Simulation summary

crystal	space group	theory	remark	result
Zr4Zn3In	P4/mmm	r2SCAN meta-GGA	-	worst-axis ρ0λ 75.4 ×10⁻¹⁶ Ω m²
Mg3AsP	P21/m	r2SCAN+rVV10	-	m*_DOS (electrons) 0.81 m_e; CB effective density of states at 300 K 1.8e+19 cm⁻³; energy separation to the next conduction band 0.17 eV; effective mass (holes) 1.0 m_e; mdh* 1.8 m_e; VB effective density of states at 300 K 6e+19 cm⁻³
Y6Ag16Al7	Fm-3m	r2SCAN meta-GGA	-	plasma frequency ωp 2.00 eV; √⟨v_F²⟩ 2.77 ×10⁵ m/s; ρ0 × λ 37.9 ×10⁻¹⁶ Ω m²
GdHICl	P-3m1	r2SCAN+rVV10	-	E_above_hull 11 meV atom⁻¹; energy of cohesion 4.07 eV per atom; calculated density 5.68 g/cc; spin-orbit-corrected formation energy per atom -1.718 eV per atom
PdAl5	I4/mcm	r2SCAN meta-GGA	metallic, and in good metals electrons carry most of the heat	electronic heat conductivity λe at 300 K by the Wiedemann–Franz–Lorenz law 44 W m⁻¹ K⁻¹; bulk/shear modulus ratio 1.89; longitudinal sound velocity 6.60 km s⁻¹; vt 3.68 km s⁻¹; Debye sound velocity vD 4.09 km s⁻¹; TD 476 K; minimum phonon thermal conductivity 1.2 W m⁻¹ K⁻¹
KNa(O2)3	P-1	r2SCAN meta-GGA	-	electron band mass 4.70 m_e
Na3Cr2ZrSe6	C2/m	r2SCAN meta-GGA	-	atomic volume 22.0 Å³/atom
Ti2Mn2Ir2GaGe	P-4m2	r2SCAN meta-GGA	-	worst-axis ρ0λ 23.8 ×10⁻¹⁶ Ω m²
La2Mg15Ag2	R-3m	r2SCAN meta-GGA	-	theoretical band gap 0.00 eV
InSb3Se6	P21/m	HSE06 hybrid DFT	-	theoretical smallest direct gap 0.64 eV; theoretical SOC-corrected band gap 0.60 eV; theoretical direct gap Eg,dir with spin-orbit coupling included 0.60 eV
La5Al2Te2	Cmce	r2SCAN+rVV10	-	5s-projected electron count per Te site in the occupied bands 1.6; normalized first moment of the occupied Te 5s projected density of states about EF -11.97 eV; 5p-projected electron count per Te site in the occupied bands 4.4; normalized first moment of the occupied Te 5p projected density of states about EF -3.76 eV
La2GeNbN5	Cmc21	r2SCAN meta-GGA	-	Nb quadrupolar coupling constant CQ (absolute value) 36.2 MHz; highest NQR transition frequency for Nb 5.78 MHz
Na2UTeO7	Ama2	r2SCAN meta-GGA	-	5p-projected electron count per Te site in the occupied bands 1.2; occupied Te 5p band center relative to the valence band maximum -5.38 eV; 2p-projected electron count per O site in the occupied bands 4.8; occupied O 2p band center relative to the valence band maximum -2.32 eV
Rb3AgMg2Br9	P-3m1	r2SCAN+rVV10	-	magnetic moment per atom 0.07 μB/atom
SrBiO2Br	Cmcm	r2SCAN meta-GGA	-	dE_g/dP -13.8 meV/GPa; theoretical hydrostatic deformation potential of the gap (dE_g/dlnV) 0.53 eV; theoretical slope of the minimum direct gap vs. ln(V/V0) -2.05 eV; hydrostatic bulk modulus 38.3 GPa
VF3	C2/c	HSE06 hybrid DFT	-	theoretical smallest direct gap 2.90 eV